With r²SCAN with HSE06 band edges, we obtain for interstitial H in KSc2F7 [Cmmm] (in the growth that favours it most) a defect formation enthalpy with the Fermi energy at midgap of 0.56 eV.

Calculations on a fluorine-on-sulfur substitution (F_S) in tetragonal CuHg2BS4 [#82] (in the growth limit that most favours this defect) with r²SCAN with HSE06 band edges yield a defect formation enthalpy with the Fermi energy at midgap of 0.79 eV.